Ca2AuGa intermetallic [P21/m, no. 11]
functional: r²SCAN
electron occupation of the 5d subshell per gold atom: 9.7
centre of gravity of the occupied Au 5d states with respect to the Fermi energy: -4.89 eV
electron occupation of the 4s subshell per gallium atom: 1.6
centre of gravity of the occupied Ga 4s states with respect to the Fermi energy: -6.03 eV
electron occupation of the 4p subshell per gallium atom: 3.2
centre of gravity of the occupied Ga 4p states with respect to the Fermi energy: -1.65 eV

LaY3Cu4 intermetallic [P4/mmm, no. 123]
functional: r²SCAN
electron occupation of the 3d subshell per copper atom: 9.7
centre of gravity of the occupied Cu 3d states with respect to the Fermi energy: -3.12 eV

Pt2CuIn4 intermetallic [R-3m, no. 166]
functional: r²SCAN
electron occupation of the 5p subshell per indium atom: 1.9
centre of gravity of the occupied In 5p states with respect to the Fermi energy: -3.50 eV

AlGa2Ir2FeTi3 [Amm2, no. 38]
functional: r²SCAN
electron occupation of the 3d subshell per titanium atom: 2.8
centre of gravity of the occupied Ti 3d states with respect to the Fermi energy: -2.09 eV
electron occupation of the 3d subshell per iron atom: 6.8
centre of gravity of the occupied Fe 3d states with respect to the Fermi energy: -2.18 eV
electron occupation of the 5d subshell per iridium atom: 8.0
centre of gravity of the occupied Ir 5d states with respect to the Fermi energy: -3.24 eV

C12H14FeN4O6 [P-1, no. 2]
functional: r2SCAN+rVV10
electron occupation of the 2p subshell per nitrogen atom: 3.3
nitrogen 2p band centre (filled states only, valence band top at zero): -5.64 eV
electron occupation of the 1s subshell per hydrogen atom: 0.5
hydrogen 1s band centre (filled states only, valence band top at zero): -7.18 eV

zirconium tantalum niobium germanide (Zr2TaNbGe2) [Immm, no. 71]
functional: r²SCAN
electron occupation of the 4s subshell per germanium atom: 1.3
centre of gravity of the occupied Ge 4s states with respect to the Fermi energy: -9.14 eV
electron occupation of the 4p subshell per germanium atom: 3.1
centre of gravity of the occupied Ge 4p states with respect to the Fermi energy: -3.01 eV

nickel tin arsenide (Ni2SnAs) [Pmmn, no. 59]
functional: r²SCAN
electron occupation of the 4s subshell per arsenic atom: 1.7
centre of gravity of the occupied As 4s states with respect to the Fermi energy: -11.78 eV
electron occupation of the 4p subshell per arsenic atom: 3.7
centre of gravity of the occupied As 4p states with respect to the Fermi energy: -4.31 eV

MgPd4GaAl2 intermetallic [R-3m, no. 166]
functional: r²SCAN
electron occupation of the 3p subshell per aluminum atom: 2.3
centre of gravity of the occupied Al 3p states with respect to the Fermi energy: -3.84 eV